First-principles data

| compound | system | method | remark | result |
|---|---|---|---|---|
| monoclinic hafnium dioxide | Li–Ba defect pair (Li(i)–Ba(Hf)), q = -1 | r2SCAN | such values missed their lab check, which had only other elements | initial-state Hf 4f binding-energy shift from the perfect crystal (one atom 2.6 Å from the defect's centre) -0.40 eV; initial-state Hf 4f binding-energy shift from the perfect crystal (one atom 2.8 Å from the defect's centre) -0.19 eV; initial-state Hf 4f binding-energy shift from the perfect crystal (one atom 4.5 Å from the defect's centre) -0.15 eV |
| hafnon (hafnium orthosilicate) | Si–La defect pair (Si(Hf)–La(Hf)), q = -1 | r2SCAN | such values missed their lab check, which had only other elements | initial-state Hf 4f binding-energy shift from the perfect crystal (one atom 5.1 Å from the defect's centre) -0.74 eV |